First-principles data

formula	symmetry	case	method	remark	result	experiment
C1 Mo1 V1	P3m1	neutral vacant vanadium site (Va(V)), 27 atoms per supercell	r2SCAN	-	density of states within about 0.4 eV of the Fermi level 0.548 states/eV per atom	-
Ag1 Au1 Ca1 In1	F-43m	-	PBEsol	-	density of states within about 0.2 eV of the Fermi level 0.394 states/eV per atom; mean Fermi velocity 8.815 10⁵ m/s; shear modulus (Hill average) 21.03 GPa; Young's modulus (Hill average) 57.51 GPa; elastic constant C11 87.70 GPa; elastic constant C12 64.60 GPa	-
Cd3 Hg1 Te4	I-42m	-	HSE06	-	theoretical widest gap near the Fermi level 1.143 eV; theoretical gap between filled and empty levels 1.143 eV	Cd0.75Hg0.25Te (alloy, F-43m): optical gap = 1.03 eV (film, electrodeposited, annealed at 300 C, optical absorption)
MgCu3Zn2	-	(10-10) film, about 11 Å thick, with Ag for the outermost Cu	PBEsol	doubtful	density of states within about 0.2 eV of the Fermi level 0.389 states/eV per atom	-
Mg2ZrO4	C2/m	-	MVS	-	theoretical band gap 4.76 eV	-
Cs2 O4 Rb2 Rh1	Cm	-	M06-SX	-	largest spin moment on one atom 1.774 μB; median energy of the optical transitions 8.484 eV	-
Ti2Ge	I4/mcm	(101) surface, 15.6 Å film	r2SCAN	-	mean distance to the nearest neighbour 2.612 Å; distance between the film's outermost nuclei 14.20 Å; shortest distance between two atoms 2.534 Å	-
VZn3Ga3	R-3m	neutral V-on-Zn antisite, 28-atom cell, from the pure elements	MACE-MPA-0 (machine-learned potential)	-	formation energy 0.78 eV	-
Mo3 Te8 Ti1	Cm	-	r2SCAN+rVV10	-	lattice constant a 7.184 Å; lattice constant b 27.96 Å; lattice constant c 3.577 Å	-
stannite Cu2HgSiTe4	I-42m	substitutional Ag impurity at the Hg site (AgHg), substitution level 1/5	PBEsol	doubtful	substitution energy 0.09 eV	-
Co5 Pd3	I4/mmm	-	r2SCAN	-	density of states within about 0.4 eV of the Fermi level 0.860 states/eV per atom; spin polarisation near the Fermi level -70.59 %; largest spin moment on one atom 2.053 μB	-
MgLa2Y	I-4m2	neutral La vacancy (site 1 of 2), 36-atom cell	PBEsol	-	density of states within about 0.4 eV of the Fermi level 1.453 states/eV per atom	-